Calculated properties

monoclinic HfO2 (space group P21/c), W-Sr pair (W_Hf–Sr_Hf), charge +1, spin 1/2, about C1 symmetry, nucleus: Hf with 7 O at 1.97 to 2.56 Å, 2.08 Å from the atom with the most spin by HSE06 hybrid DFT (remark: this charge is never the stable one) -> net spin on the atom (in its Voronoi cell) -0.014 electrons, net s spin on the atom (in its PAW sphere) -0.001 electrons, net p spin on the atom (in its PAW sphere) -0.001 electrons, net d spin on the atom (in its PAW sphere) -0.013 electrons